Computed values

gaseous IrO(OH)⁻ (doublet, anion of: hydroxooxoiridium) was studied in ωB97X-D3(BJ), where its shortest Ir-O distance (center to ligand) equals 1.715 Å, its longest Ir-O distance (center to ligand) equals 1.920 Å and its O-Ir-O angle equals 171 degrees.